Computed values

Q: What does r²SCAN+rVV10 give for the (11-20) surface of ZnAlAsS (R3m) (3.9 Å film)?
A: The electron affinity is 3.12 eV.

Task: estimate the HISS result for the AlH6LiRb2(110) surface (Fm-3m) (5.6 Å slab) (remark: doubtful: it includes the strain energy of another functional's geometry).
Answer: surface energy γ 0.34 J m-2

Q: What does SevenNet-0 (machine-learned potential) give for AlInPdPt5 (Immm)?
A: The transverse elastic wave velocity in the polycrystal is 1.738 km/s and the Debye temperature from elastic constants is 232.7 K.

Q: What does DFT (PBEsol) give for the SiZnZr2(010) surface (Amm2) (3.8 Å slab)?
A: The surface energy γ is 2.17 J m-2.

Task: estimate the HSE06 hybrid DFT result for S3SeSnTi (Imm2) (remark: doubtful).
Answer: calculated lowest direct bandgap 0.346 eV

Task: estimate the r²SCAN+D3(BJ)-ATM result for the Cu2O2Se2Sr2Zn(100) surface (I4/mmm) (4.0 Å slab).
Answer: electron affinity 2.70 eV

Task: estimate the N12-SX result for zinc-site chromium in NTi2Zn MAX phase (substitution level 1/8).
Answer: cell spin magnetic moment 2.205 μB and maximum local spin moment 3.188 μB

Q: What does r2SCAN meta-GGA give for neutral interstitial barium in Ba2FeO6Ta (P4/mmm) (cell size N_atoms = 30) (remark: not the ground state)?
A: The density of states N(E) averaged over approximately EF ± 0.4 eV is 0.174 states/eV per atom, the DOS spin polarization near EF is -59.33 %, the cell spin magnetic moment is 13.04 μB and the maximum local spin moment is 3.686 μB.

Task: estimate the MACE-MPA-0 (machine-learned potential) result for antimony-site bismuth in AuInNi2Sb (P3m1) (substitution level 1/6).
Answer: substitution energy E_sub 0.66 eV

Task: estimate the EV93 result for the CrO6OsTl(11-20) surface (P312) (7.6 Å slab).
Answer: E_vac − E_VBM 5.65 eV

Task: estimate the r²SCAN+rVV10 result for CrHfSi (Pnma).
Answer: density of states N(E) averaged over approximately EF ± 0.4 eV 0.550 states/eV per atom

Task: estimate the HISS+SOC result for the AlCoCuTa(110) surface (F-43m) (6.3 Å slab).
Answer: work function Φ 4.75 eV